Calculated properties

MgFe2O4 (magnesium ferrite) in Cmcm, orthorhombic by r²SCAN+U => spacing between the uppermost valence band and the next one of like spin 0.01 eV
FeBr2Cl in Imm2, orthorhombic by r²SCAN+U+rVV10 => spacing between the uppermost valence band and the next one of like spin 0.04 eV